- a-GaZnO (Ga:Zn = 2:1), Ga atom (bonded to 4 O; 3.87 Å from the defect) at interstitial H (charge +1; as a hydroxyl; nearest metals Zn at 2.3 Å, Ga at 2.4 Å, Zn at 2.5 Å, Ga at 2.7 Å and Ga at 3.2 Å): LAK on r2SCAN geometries (remark: such values missed their lab check; a learned potential made the glass; includes a lasting rearrangement of the glass) ⁷¹Ga quadrupole coupling C_Q (eQV_zz/h) 26.4 MHz
- clean Ir(111) surface, C atom (bonded to H, 2 C and Co; C-C 1.40 to 1.44 Å, C-Co 2.15 Å; one of 4 alike) of intact adsorbed CoCp2, coverage = 0.98/nm2: r2SCAN ΔSCF on r2SCAN+rVV10 geometries (remark: its lab check passed, but had no case like this; partly dissociated, with a bond stretched by over 18%; may be in another magnetic state) C 1s core-level binding energy (CLBE, Fermi-level reference, aligned to one measured peak) 284.16 eV